First-principles data

orthorhombic Zr5Ga2Se2 [Cmce]
functional: r²SCAN
E_form: -1.03 eV per atom

orthorhombic Sc4IrAl3 [Pmmm]
functional: r²SCAN
E_form: -0.65 eV per atom

triclinic Rb2HgB9Se9 [P-1]
functional: r²SCAN
E_form: -0.52 eV per atom

WRh4Zn3 [P4/mmm]
functional: r²SCAN
E_form: -0.41 eV per atom